Computed values

Compound; Symmetry; System; Theory; E_f [eV]
Al6PAs5; #21; neutral antisite phosphorus on the aluminum sublattice (next to 3 As and 1 P), 48-atom simulation cell, with respect to the elemental phases; HSE06 hybrid DFT; 3.32